2×1-reconstructed Ge(100) with each dimer atom terminated by one H, reaction Ge-H* + Sn(NMe2)4 → Ge-Sn(NMe2)3* + HNMe2 (ligand exchange on a hydrogen-ended surface), 1.28 nm² surface cell / r2SCAN+rVV10 / length of the new Sn-Ge bond in the product 2.62 Å
otherwise H-terminated Si(001)-(2×1), reaction SnCl4(g) → SnCl3* + Cl* (dissociative adsorption) at neighbouring atoms of two dimers in one row (bare Ge and bare Ge), 2.36 nm² surface cell / r2SCAN+rVV10 / length of the new Sn-Ge bond in the product 2.62 Å / length of the new Cl-Ge bond in the product 2.18 Å